{"compound": "orthorhombic LiNb₂O₅", "space_group": "Cmcm", "method": "r2SCAN", "crystal density [g/cm^3]": 4.52, "energy relative to competing phases [meV/atom]": 50, "crystal binding energy relative to isolated atoms [eV atom⁻¹]": 6.33, "density of states at the Fermi level [per eV per atom]": 0.14}
{"compound": "monoclinic MgNiGe₃As₄", "space_group": "P2₁", "method": "r2SCAN+rVV10", "crystal density [g/cm^3]": 5.30, "energy relative to competing phases [meV/atom]": 101, "crystal binding energy relative to isolated atoms [eV atom⁻¹]": 3.62, "density of states at the Fermi level [per eV per atom]": 0.18}